{"formula": "TiVF6", "sg": "P21/c, #14", "xc": "r²SCAN+U", "density [g/cm^3]": 3.26, "decomposition energy (negative if stable) [meV atom⁻¹]": 10}
{"formula": "CaAl2ThO6", "sg": "Pmn21", "xc": "PBE", "magnetic moment [μB per atom]": 0.00}
{"formula": "LiMnO3", "sg": "C2/m, #12", "xc": "HSE06", "magnetic moment [μB per atom]": 0.00}
{"formula": "Ca3PtI4", "sg": "P-3m1, #164", "xc": "r²SCAN+rVV10", "remark": "the crystal is unstable", "reaction energy for release of solid iodine [eV per I atom]": 1.59}